Simulation summary

cadmium iodide (CdI2), 2D sheet | DFT (r2SCAN) | electron affinity (EA): 3.77 eV
WSe2, sheet | DFT (r2SCAN) | electron affinity (EA): 3.69 eV
Mg2CaI6, 2D sheet | PW91 | electron affinity (EA): 2.79 eV
SnSSe, sheet | DFT (r2SCAN) (remark: doubtful) | electron affinity (EA): 5.36 eV
SnHfS4, 2D sheet | DFT (r2SCAN) | electron affinity (EA): 6.21 eV
ZrPtS2Se2, sheet, +4.5% uniaxial strain along a shortest lattice vector, other dimensions held | HSE06@PBE (remark: doubtful) | electron affinity (EA): 5.09 eV
PtHfS4, 2D sheet | DFT (PBE) | electron affinity (EA): 5.13 eV
WSeTe, 2D sheet, isotropic in-plane strain of -1.2% | r²SCAN+rVV10 | electron affinity (EA): 3.53 eV
ZrPtSe4, sheet | hybrid DFT (HSE06) | electron affinity (EA): 4.80 eV
W2S3Se, 2D sheet, isotropic in-plane strain of +0.75% | TPSS (remark: doubtful) | electron affinity (EA): 3.60 eV
InS, sheet | HSE06@PBE | electron affinity (EA): 3.51 eV
molybdenum diselenide (MoSe2), 2D sheet, cell parameters taken from MoS2 | RPBE | electron affinity (EA): 3.74 eV
SnSe, sheet, -1% biaxial strain in its plane | revPBE | electron affinity (EA): 3.31 eV
Sb2Te3, sheet | DFT (PBEsol) | electron affinity (EA): 4.29 eV
In3Se2S, 2D sheet | DFT (PBE) (remark: doubtful) | electron affinity (EA): 4.52 eV
MoSSe, 2D sheet | DFT (r2SCAN) (remark: doubtful) | electron affinity (EA): 3.87 eV
tin diselenide (SnSe2), 2D sheet | PW91 | electron affinity (EA): 5.35 eV
SnSb2Te4, 2D sheet | rev-vdW-DF2 | electron affinity (EA): 4.35 eV
CdGeCl6, 2D sheet, cell parameters taken from CdSiCl6 | DFT (PBE) | electron affinity (EA): 5.19 eV
Zn2PBr, 2D sheet | RPBE (remark: doubtful) | electron affinity (EA): 3.67 eV
Mo2SSe3, 2D sheet, isotropic in-plane strain of +1.5% | DFT (PBEsol) (remark: doubtful) | electron affinity (EA): 4.27 eV
SnZrS4, 2D sheet, isotropic in-plane strain of -0.5% | WC | electron affinity (EA): 6.29 eV
SnS, sheet | DFT (r2SCAN) | electron affinity (EA): 3.09 eV
ScSbSeSTe, sheet, +1% biaxial strain in its plane | DFT (LDA) (remark: doubtful) | electron affinity (EA): 5.02 eV
BiSbGa2Te6, 2D sheet, isotropic in-plane strain of +6% | HSE06@PBE (remark: doubtful) | electron affinity (EA): 4.77 eV
BiSb3Te6, 2D sheet, isotropic in-plane strain of +3% | DFT (LDA) | electron affinity (EA): 5.12 eV
ZrSSe, sheet | DFT (PBEsol) (remark: doubtful) | electron affinity (EA): 5.18 eV
TlBr, sheet, +3.2% biaxial strain in its plane | PW91 | electron affinity (EA): 2.62 eV
Ge4P2BrCl, 2D sheet, uniaxially strained in-plane by +6%, normal to a shortest lattice vector | hybrid DFT (HSE06) (remark: doubtful) | electron affinity (EA): 4.12 eV
AlGaTe2, 2D sheet, isotropic in-plane strain of -0.8% | PBEsol+SOC (remark: doubtful) | electron affinity (EA): 3.69 eV
Ga3As3H2, 2D sheet, cell parameters taken from Ga3P3H2 | DFT (PBE) (remark: doubtful) | electron affinity (EA): 1.99 eV
boron nitride (BN), 2D sheet | DFT (PBE) | electron affinity (EA): 1.16 eV